First-principles data

gaseous Fe(CO)(NO)⁺, triplet, cation of: carbonyl(nitrosyl)iron by ωB97X-D3(BJ) (remark: a ground state's spin is unsure) -> vibrational zero-point energy 0.380 eV, lowest harmonic wavenumber ν̃_min 52 cm-1, highest ν_harm 2334 cm-1